Calculated properties

Formula & Symmetry & Theory & Formation energy per atom [eV atom⁻¹] \\
\hline
trigonal Al$_{3}$Nb$_{3}$Si$_{2}$C$_{4}$ & P$\bar{3}$m1 & GGA-PBEsol & -0.18 \\
tetragonal Ga$_{3}$CdBa & I$\bar{4}$m2 & r²SCAN+rVV10 & -0.46 \\